DFT results

Q: What does PET-OMat-S (machine-learned potential) give for tetragonal Cr6N2AsP in I-42m, no. 121?
A: The bulk modulus is 189 GPa.

Task: estimate the PET-OMat-S (machine-learned potential) result for monoclinic Ni2Sn2Sb in P21/m, no. 11.
Answer: bulk modulus 82 GPa

Task: estimate the r2SCAN result for Mg6NiO8 in Fm-3m.
Answer: bulk modulus 155 GPa

Q: What does PBEsol give for monoclinic Mg3Zn2SSe4 in C2, no. 5?
A: The bulk modulus is 56 GPa.

Task: estimate the PBEsol result for SrLaCuSe3 in P21/m.
Answer: bulk modulus 49 GPa

Task: estimate the MEAM (force field) result for tetragonal Cr8Co in I4/mmm, no. 139.
Answer: bulk modulus 188 GPa

Q: What does Stillinger-Weber (force field) give for Cd4ZnSeTe4 in I-4m2?
A: The bulk modulus is 47 GPa.

Task: estimate the MACE-MPA-0 (machine-learned potential) result for triclinic Cu4AlGa3Se2Te6 in P1, no. 1.
Answer: bulk modulus 47 GPa

Q: What does PBEsol give for tetragonal CaPt2AlGe in P4/nmm, no. 129?
A: The bulk modulus is 118 GPa.

Task: estimate the SevenNet-l3i5 (machine-learned potential) result for cubic Y6LuGaO in F-43m, no. 216.
Answer: bulk modulus 43 GPa

Q: What does PET-MAD-S 1.6 (machine-learned potential) give for Cu2SiSe3 in Imm2?
A: The bulk modulus is 70 GPa.

Q: What does PBEsol give for rhombohedral AuCuF6 in R-3, no. 148?
A: The bulk modulus is 27 GPa.

Task: estimate the HSE06 result for orthorhombic Y4PtCu3 in Pmm2, no. 25.
Answer: bulk modulus 73 GPa

Task: estimate the PBEsol result for monoclinic CoAg3Cu2 in C2/m, no. 12.
Answer: bulk modulus 142 GPa

Task: estimate the PBEsol result for tetragonal ZrZn2Sb in I-4m2, no. 119.
Answer: bulk modulus 106 GPa

Task: estimate the SevenNet-0+D3(BJ) (machine-learned potential) result for rhombohedral Na2PdCl6 in R-3, no. 148.
Answer: bulk modulus 18 GPa

Task: estimate the PBEsol result for rhombohedral Co2Ni2Cu3 in R-3m, no. 166.
Answer: bulk modulus 203 GPa

Task: estimate the PBEsol result for tetragonal Ba4AsP in P4/mmm, no. 123.
Answer: bulk modulus 31 GPa

Q: What does PET-OMAD-S (machine-learned potential) give for orthorhombic YPt4Ge in Pmma, no. 51?
A: The bulk modulus is 178 GPa.

Q: What does MACE-MPA-0 (machine-learned potential) give for tetragonal In5As4Sb in I-4, no. 82?
A: The bulk modulus is 48 GPa.

Q: What does PET-OMAD-S (machine-learned potential) give for tetragonal Mg5AuZn2 in I4/mcm, no. 140?
A: The bulk modulus is 52 GPa.

Task: estimate the PBEsol result for trigonal Hf6In2N in P-3m1, no. 164.
Answer: bulk modulus 128 GPa

Task: estimate the PBEsol result for tetragonal Ag5Se4 in I4/m, no. 87.
Answer: bulk modulus 51 GPa

Q: What does SevenNet-0 (machine-learned potential) give for VCr2Co3Rh2 in C2/m?
A: The bulk modulus is 217 GPa.